First-principles data

Q: What does r²SCAN give for HfS$_2$ (Fd$\bar{3}$m)?
A: The incompressibility is 49 GPa.
In experiments on HfS2 (P-3m1), the bulk modulus is 31.9 GPa.

Task: estimate the SevenNet-l3i5+D3(BJ) (machine-learned potential) result for Zr2SiN4 (Pm) (remark: doubtful: it relaxed to a cell whose proportions differ from the given one's by over 8%).
Answer: incompressibility 85 GPa

Task: estimate the TPSS result for Si (at 8 GPa).
Answer: incompressibility 125 GPa
Experiment gives Si (diamond, Fd-3m) at ambient pressure a bulk modulus of 98 GPa.

Task: estimate the MACE-MPA-0+D3(BJ) (machine-learned potential) result for InGa$_7$Se$_8$ (P3m1).
Answer: incompressibility 33 GPa

Task: estimate the SevenNet-l3i5 (machine-learned potential) result for MgH$_2$TeO$_5$ (C2/c).
Answer: incompressibility 38 GPa

Q: What does SevenNet-0 (machine-learned potential) give for MgZnSe$_2$ (P3m1)?
A: The incompressibility is 50 GPa.

Task: estimate the LDA result for 2H-WTe$_2$ (P6$_3$/mmc).
Answer: incompressibility 46 GPa

Q: What does r²SCAN give for WNbMo$_2$ (Fm$\bar{3}$m)?
A: The incompressibility is 260 GPa.

Task: estimate the PBEsol result for LiCdAuSn (F-43m).
Answer: incompressibility 73 GPa

Q: What does PBEsol give for Mg$_3$Al (Pm$\bar{3}$m)?
A: The incompressibility is 47 GPa.

Task: estimate the MACE-MPA-0 (machine-learned potential) result for SnGe3Si2N8 (Pm).
Answer: incompressibility 167 GPa

Q: What does SevenNet-0 (machine-learned potential) give for Ge$_{11}$C (Cm)?
A: The incompressibility is 52 GPa.

Task: estimate the GFN1-xTB (tight binding) result for GaN (P6$_3$/mmc).
Answer: incompressibility 90 GPa
In experiments on GaN (hexagonal, P63mc), the bulk modulus is 188 GPa.

Task: estimate the PBEsol result for Na$_2$TaNbO$_6$ (P4/mmm).
Answer: incompressibility 201 GPa

Task: estimate the PBE result for Sr2ZrNbO6 (P4/mmm).
Answer: incompressibility 162 GPa

Task: estimate the SevenNet-l3i5 (machine-learned potential) result for RuFeS$_4$ (P2/m).
Answer: incompressibility 149 GPa